rev-vdW-DF2 predicts that the reaction N2H4* → 2 NH2* on Ir(111) precovered with 1.9 (MeCp) per nm² (1.61 nm² cell) has a N-N distance in the transition state (breaking bond) of 1.81 Å, a magnitude of the transition state's imaginary frequency (rigid slab) of 382 cm-1, a net Bader charge on the adsorbate in the transition state of 0.02 e and a zero-point correction to the forward barrier of -0.08 eV.